Task: estimate the r2SCAN+SOC result for the Ca-Au-Al compound CaAu2Al (P6_3/mmc, No. 194).
Answer: density of states within about 0.2 eV of the Fermi energy 0.352 states/eV per atom

Task: estimate the DFT-PBEsol result for V2W2CN3 (Pmm2, No. 25).
Answer: Debye temperature from elastic constants 720.1 K

Q: What does PET-OMat-S (machine-learned potential) give for the Rh-Zn-In compound Rh2ZnIn (P4/mmm, No. 123) (-2% (110) biaxial strain) (remark: without LO-TO splitting)?
A: The highest-frequency Γ mode without LO–TO splitting is 223 cm^-1.

Task: estimate the DFT-r2SCAN result for the Ta-Pt compound TaPt2 (Immm, No. 71).
Answer: theoretical density 20.02 g cm⁻³, mean nearest-neighbour (NN) spacing 2.792 Å, lattice constant a 2.827 Å, b lattice parameter 3.928 Å, unit-cell parameter c 8.532 Å and mean distance between the tantalum site and the 12 closest atoms 2.812 Å

Q: What does DFT-r2SCAN give for YNi2Ga (P63/mmc)?
A: The theoretical band gap is 0.00 eV.

Task: estimate the vdW-DF3-opt2 result for cesium gold bromide (Cs3Au2Br) (Immm, No. 71) (at 3 GPa).
Answer: lowest Γ-point phonon frequency excluding acoustic modes (imaginary reported as negative) 12.76 cm^-1

Q: What does DFT-r2SCAN give for Ir2Zn3 (P-3m1) (remark: without LO-TO splitting)?
A: The highest-frequency Γ mode without LO–TO splitting is 263 cm^-1.

Task: estimate the EAM (force field) result for the Pt-Au compound PtAu5 (Cmmm, No. 65) ((100)-plane biaxial strain: -3.6%, cell clamped out of plane).
Answer: lowest Γ-point phonon frequency excluding acoustic modes (imaginary reported as negative) 79.65 cm^-1